PET-OMATPES (a learned potential) predicts that a Σ19(331) grain boundary in Co, second form, with S in hole 1 and B in hole 2 has a segregation energy normalised per defect of -2.00 eV, a grain boundary energy of -0.747 J/m² and an excess volume of 0.688 Å.